Computed values

Crystal & Case & Method & Remark & Quadrupole coupling C_Q of ¹⁷O [MHz] & Field-gradient asymmetry η \\
\hline
low-density amorphous structure of InGaZnO4 at 5.53 grams per cubic centimetre & O atom (bonded to 1 In and 2 Zn at 1.88 to 2.15 Å), defect-free, quenched sample 2 & r2SCAN & such values missed their lab check; a learned potential made the glass & 1.72 & 0.44 \\